Task: estimate the PET-OMat-S (machine-learned potential) result for S substituting for Se in Mg2SeTe in R3m (1 in 16).
Answer: substitution energy E_sub -0.2 eV

Q: What does rev-vdW-DF2 give for antimony incorporated on the tellurium sublattice (site 2 of 2) in zirconium(IV) telluride in P6_3mc, hexagonal (substituted fraction x = 1/16)?
A: The substitution energy E_sub is 1.3 eV.

Q: What does r2SCAN+rVV10 give for iridium incorporated on the ruthenium sublattice (6-fold site) in Ge6Ru7Sc4 in Im-3m, cubic (substituted fraction x = 1/14)?
A: The substitution energy E_sub is -0.7 eV.

Task: estimate the SG4 result for cadmium incorporated on the mercury sublattice in HgS4Zn3 in P-43m, cubic (substituted fraction x = 1/4).
Answer: substitution energy E_sub -0.9 eV

Q: What does r2SCAN+rVV10 give for zinc incorporated on the cadmium sublattice in AsCdInS in R3m, rhombohedral (substituted fraction x = 1/7)?
A: The substitution energy E_sub is -0.1 eV.

Q: What does DFT-HSE06 give for Mg substituting for Pd (site 1 of 2) in D022 TaPd3 in I4/mmm (1 in 27)?
A: The substitution energy E_sub is 0.8 eV.

Q: What does PET-OMat-S (machine-learned potential) give for sodium incorporated on the hafnium sublattice in HfNi2Si2 in I4/mmm, tetragonal (substituted fraction x = 1/5)?
A: The substitution energy E_sub is 2.6 eV.

Q: What does DFT-r2SCAN give for tin incorporated on the aluminum sublattice in AlCuPt2 in I4/mmm, tetragonal (substituted fraction x = 1/8) (remark: doubtful)?
A: The substitution energy E_sub is 1.7 eV.

Task: estimate the DFT-HSE06 result for rhenium incorporated on the copper sublattice in orthorhombic CuO2Sr (substituted fraction x = 1/8) (remark: doubtful: the cells may be in different spin or electronic states, so their differences needn't come from the stated change).
Answer: substitution energy E_sub -2.6 eV

Q: What does r2SCAN+SOC give for gallium incorporated on the germanium sublattice in C4GeSi4Sn in Cm, monoclinic (substituted fraction x = 1/5) (remark: doubtful: it includes the strain energy of another functional's geometry)?
A: The substitution energy E_sub is -0.3 eV.

Q: What does rev-vdW-DF2 give for antimony incorporated on the selenium sublattice (site 3 of 4) in Hf2Se8SnZr in P2/m, monoclinic (substituted fraction x = 1/16)?
A: The substitution energy E_sub is 1.4 eV.

Q: What does DFT-HSE06 give for bismuth incorporated on the antimony sublattice in NbSbSi in P4/nmm, tetragonal (substituted fraction x = 1/8) (remark: doubtful: it includes the strain energy of another functional's geometry)?
A: The substitution energy E_sub is 0.9 eV.

Task: estimate the DFT-HSE06 result for cobalt incorporated on the copper sublattice in Al2CuPd in P4/mmm, tetragonal (substituted fraction x = 1/8) (remark: doubtful: it includes the strain energy of another functional's geometry).
Answer: substitution energy E_sub 0.1 eV

Q: What does OFR2 give for arsenic incorporated on the antimony sublattice in Au3Sb2 in R-3m, rhombohedral (substituted fraction x = 1/14) (remark: doubtful: it includes the strain energy of another functional's geometry)?
A: The substitution energy E_sub is 0.4 eV.

Q: What does DFT-PBEsol give for aluminum incorporated on the boron sublattice in dicobalt boride in I4/mcm, tetragonal (substituted fraction x = 1/8)?
A: The substitution energy E_sub is 1.8 eV.

Task: estimate the DFT-r2SCAN result for iodine incorporated on the tellurium sublattice (site 2 of 3) in CdHg3Te4 in Pmn2_1, orthorhombic (substituted fraction x = 1/16).
Answer: substitution energy E_sub 0.2 eV

Task: estimate the DFT-PBEsol result for potassium incorporated on the barium sublattice in Ba2HfO6Ta in Fm-3m, cubic (substituted fraction x = 1/8).
Answer: substitution energy E_sub 0.8 eV

Task: estimate the optB88-vdW result for bismuth incorporated on the hafnium sublattice in Br2Cl2Hf in P2/c, monoclinic (substituted fraction x = 1/6) (remark: doubtful: it includes the strain energy of another functional's geometry).
Answer: substitution energy E_sub 5.8 eV

Task: estimate the PET-OMat-S (machine-learned potential) result for cadmium incorporated on the germanium sublattice in dinickel germanide in P6_3/mmc, hexagonal (substituted fraction x = 1/12).
Answer: substitution energy E_sub 1.3 eV

Task: estimate the SCAN+rVV10 result for bismuth incorporated on the antimony sublattice in skutterudite Ru4Sb12Sr (substituted fraction x = 1/24) (remark: doubtful: it includes the strain energy of another functional's geometry).
Answer: substitution energy E_sub 0.5 eV

Task: estimate the DFT-PBEsol result for cadmium incorporated on the gallium sublattice in GaRu2Sc4Sn in R-3m, rhombohedral (substituted fraction x = 1/4).
Answer: substitution energy E_sub 0.9 eV

Q: What does DFT-r2SCAN give for tungsten incorporated on the tantalum sublattice in Ir3La2Si4Ta in P-4m2, tetragonal (substituted fraction x = 1/4)?
A: The substitution energy E_sub is 0.9 eV.

Task: estimate the DFT-r2SCAN result for antimony incorporated on the silicon sublattice in Ge2Pd4Si2Zr3 in C2/m, monoclinic (substituted fraction x = 1/6).
Answer: substitution energy E_sub 1.1 eV

Q: What does DFT-r2SCAN give for lead incorporated on the aluminum sublattice in AlAu2Sc in Fm-3m, cubic (substituted fraction x = 1/8)?
A: The substitution energy E_sub is 1.0 eV.